DFT results

| compound | case | method | remark | result |
|---|---|---|---|---|
| surface step ZrI4* + AlH3* → AlH3I* + ZrI3* at the Al-terminated (110) facet of D0_23-type ZrAl3 | - | r2SCAN+rVV10//rev-vdW-DF2 | the same calculation in rev-vdW-DF2 missed its lab check | activation energy relative to the separately adsorbed reactants 0.89 eV |
| reaction Pt(CH3)3(Cp)* + O* → Pt(cyclo[CCHCHCHCH])(CH3)3* + OH* on Pt(111) | - | optB88-vdW//rev-vdW-DF2 | the same calculation in rev-vdW-DF2 missed its lab check | activation energy relative to the separately adsorbed reactants 0.80 eV |
| adsorbed H2 reacting with adsorbed Br to give adsorbed HBr plus adsorbed H on the tetragonal MoSi2(110) surface terminated by both Mo and Si | - | r2SCAN+rVV10//rev-vdW-DF2 | the same calculation in rev-vdW-DF2 missed its lab check; the top lies below the separated reactants or products | activation energy relative to the separately adsorbed reactants 1.46 eV |
| the reaction Si2H6* + Br* → SiH3SiH2* + HBr* on Si-terminated Mo3Si(110) precovered with 7.4 Br per nm² | 1.35 nm² cell | RPBE//rev-vdW-DF2 | the layer rearranges into a higher form than its reference, and a lower one may exist; the barrier may be too low, as DFT didn't follow the whole path | activation energy relative to the separately adsorbed reactants 2.09 eV |
| surface step HCl* + O* → OH* + Cl* on an Ru(0001) slab carrying 9.8 preadsorbed O atoms per nm² | periodic surface cell of 1.02 square nanometres | RPBE//rev-vdW-DF2 | - | activation energy relative to the separately adsorbed reactants 0.15 eV; reverse activation energy relative to the separately adsorbed products 0.68 eV |
| surface reaction Al(C2H5)3(ads) + NiCl2(ads) → Al(C2H5)3Cl(ads) + NiCl(ads) on Al-terminated NiAl(100) | - | optB88-vdW//rev-vdW-DF2 | the same calculation in rev-vdW-DF2 missed its lab check; close to its periodic image, so may depend on the cell's size; the barrier may be far too high, as the path may not begin at the reactant's lowest pose; only an estimate, as no saddle converged | activation energy relative to the separately adsorbed reactants 0.39 eV |
| the reaction Ir(CH2CHCH2)(CO)3* + O* → Ir(CH2CHCH2)(CO)2* + CO2* on Ir(211) | - | RPBE//rev-vdW-DF2 | - | activation energy relative to the separately adsorbed reactants 1.18 eV |
| NH3* + I* → NH2* + HI* on Si-terminated Mo5Si3(110) | - | rev-vdW-DF2 | this method missed its lab check | activation energy relative to the separately adsorbed reactants 1.96 eV |